Computed values

PBEsol+DMFT predicts that the (101̄1) surface of Ni₆VGe₆ (P6/mmm) (t_film = 3.8 Å) has a computed electronic band gap of 0.0 eV.
hybrid DFT (HSE06) gives HgSnZnMgTe₄ (C2) a computed electronic band gap of 1.2 eV.
HSE12s predicts that the (001) surface of Al₂Zn₂Au₅ (C2/m) (t_film = 10.4 Å) has a computed electronic band gap of 0.0 eV.
DFT (PBEsol) predicts that Pt₄Ca₃Si₂ (C2/m) has a computed electronic band gap of 0.0 eV.
hybrid DFT (HSE06) gives the (110) surface of Ir₅VNb₄ (P4/mmm) (t_film = 4.0 Å) a computed electronic band gap of 0.0 eV.
HSE03 predicts that the (010) surface of In₅PAs₄ (Imm2) (t_film = 10.7 Å) has a computed electronic band gap of 1.3 eV.
BLYP predicts that the (10-10) surface of La3CoAl3Si2 (P-62m) (18.4 Å film) has a computed electronic band gap of 0.0 eV.
SCAN+rVV10 predicts that a sheet of ZrSe2Br2 (P-1) (2 layers) has a computed electronic band gap of 1.6 eV.
DFT (PBEsol) gives A15 Nb₃Te a computed electronic band gap of 0.0 eV. In the lab, it shows a band gap of 0 eV (A15, a metal, no gap).
HSE12s predicts that the (100) surface of NbPt6Ni2 (C2/m) (5.5 Å film) has a computed electronic band gap of 0.0 eV.
evGW0@r²SCAN predicts that Al₂Te₃ (I4₁md) has a computed electronic band gap of 3.0 eV. When Al2Te3 (phase not stated) is measured, the band gap is 2.5 eV.
optB88-vdW gives Ti₂I₅Br (Amm2) (remark: doubtful: the gap is so narrow that the bands may be crossed or inverted) a computed electronic band gap of 0.1 eV.
DFT (PBEsol) predicts that Zn₆RhY₂ (P3̄m1) has a computed electronic band gap of 0.0 eV.
HISS+SOC gives the (101̄0) surface of CoIrTa (P6₃/mmc) (t_film = 7.3 Å) a computed electronic band gap of 0.0 eV.
HISS gives CuAg₂ (P4/nmm) a computed electronic band gap of 0.0 eV.
DFT (PBEsol) gives the (100) surface of VNbO₅ (P4/nmm) (t_film = 10.2 Å) a computed electronic band gap of 1.7 eV.